DFT results

the transition state for the gas-phase protolysis reaction HfF$_{4}$ + HCOOH → Hf(HCOO)F$_{3}$ + HF (reaction path with 2S+1 = 1) was studied in ωB97X-D3(BJ), where its Hf-F distance (breaking bond) equals 2.31 angstrom, its Hf–F Mayer BO (bond being broken) equals 0.31, its H-O distance (breaking bond) equals 1.52 angstrom, its H–O Mayer BO (bond being broken) equals 0.16, its d(Hf–O) of the forming bond equals 2.16 angstrom and its forming-bond Hf-O Mayer BO equals 0.75.

gaseous HfF(OH)2 (name: fluorodihydroxohafnium) was studied in ωB97X-D3(BJ), where its r(Hf-F) equals 1.928 angstrom, its distance between the central Hf atom and a coordinating O atom equals 1.924 angstrom, its F–Hf–O angle equals 119 degrees and its bond angle ∠(O–Hf–O) equals 123 degrees.

gaseous HfF3(NH2) (name: amidotrifluorohafnium) was studied in ωB97X-D3(BJ), where its distance between the central Hf atom and a coordinating F atom equals 1.918 angstrom, its r(Hf-N) equals 2.022 angstrom, its θ$_{min}$(F–Hf–F) equals 108 degrees, its maximum F–Hf–F valence angle equals 114 degrees, its smallest fluorine–hafnium–nitrogen angle equals 108 degrees and its θ$_{max}$(F–Hf–N) equals 110 degrees.

gaseous HfF2(NMe2)2⁺ (doublet, cation of: bis(dimethylamido)difluorohafnium) was studied in ωB97X-D3(BJ), where its distance between the central Hf atom and a coordinating F atom equals 1.903 angstrom, its distance from the Hf centre to the nearest ligand N atom equals 1.984 angstrom, its longest center-to-ligand Hf–N distance equals 2.174 angstrom, its bond angle ∠(F–Hf–F) equals 124 degrees, its smallest fluorine–hafnium–nitrogen angle equals 105 degrees and its θ$_{max}$(F–Hf–N) equals 112 degrees.

Within ωB97X-D3(BJ), gaseous HfFCl3 (name: trichlorofluorohafnium) is found to have a r(Hf-F) of 1.886 angstrom, a distance between the central Hf atom and a coordinating Cl atom of 2.322 angstrom, a bond angle ∠(Cl–Hf–Cl) of 110 degrees and a Cl–Hf–F angle of 109 degrees.

the transition state of the gas-phase abstraction reaction between HfF$_{4}$ and SiH$_{3}$ to give HfF$_{3}$ and SiH$_{3}$F (on the doublet potential energy surface) was studied in ωB97X-D3(BJ), where its Hf-F distance (breaking bond) equals 2.15 angstrom, its Hf–F Mayer BO (bond being broken) equals 0.41, its d(Si–F) of the forming bond equals 1.84 angstrom and its forming-bond Si-F Mayer BO equals 0.57.

gas-phase silyl group transfer between HfF$_{4}$ and SiH$_{2}$Cl$_{2}$ producing Hf(SiHCl$_{2}$)F$_{3}$ and HF was studied in ωB97X-D3(BJ), where its distance between the Hf and F atoms of the reacting bond in the first reactant equals 1.90 angstrom, its first-reactant Mayer bond order for the Hf–F bond that undergoes reaction equals 0.98, its Hirshfeld charge of Hf in the first reactant equals 1.07 e, its d(H–Si) of the reacting bond in the second reactant equals 1.47 angstrom and its MBO of the reacting H–Si bond in reactant 2 equals 0.94.